DFT results

Mn3GaN (Pm-3m), (310) surface; r2SCAN meta-GGA; WF 3.97 eV
CaMg$_{2}$BN$_{3}$ (P4/mmm); DFT (PBE); magnetization M 0.00 μ_B/atom